First-principles data

| Formula | Space group | Method | Calculated band gap [eV] |
|---|---|---|---|
| Al2Pd4Mg3 | P-3m1 | r²SCAN-L | 0.0 |